First-principles data

[r2SCAN+rVV10 on rescaled rev-vdW-DF2 geometries] subsurface interstitial B under the Ru(0001) surface, 1.7 B atoms/nm², most stable site up to 2.15 Å deep (remark: the same calculation in rev-vdW-DF2 missed its lab check on pure metals): energy change on absorbing one boron atom from BH3 gas, leaving 3/2 H2 in the gas phase (negative if energy is released) = -0.35 eV, energy referenced to boron adsorbed on the surface = 0.80 eV
[r2SCAN+rVV10 on rescaled rev-vdW-DF2 geometries] subsurface interstitial O under the Cu(110) surface, 1.8 O atoms/nm², most stable site 2.15 to 4.3 Å deep (remark: the same calculation in rev-vdW-DF2 missed its lab check on pure metals): reaction energy for H2O(g) → O(absorbed) + H2(g) (negative if exothermic) = 2.49 eV, energy referenced to oxygen adsorbed on the surface = 1.91 eV
[r2SCAN+rVV10 on rescaled rev-vdW-DF2 geometries] interstitial hydrogen impurity just beneath the (111) face of iridium, 1.7 H atoms/nm², most stable site 2.15 to 4.3 Å deep (remark: the same calculation in rev-vdW-DF2 missed its lab check on pure metals): energy change per hydrogen atom absorbed from H2 gas (negative if energy is released) = 1.03 eV, energy referenced to hydrogen adsorbed on the surface = 1.61 eV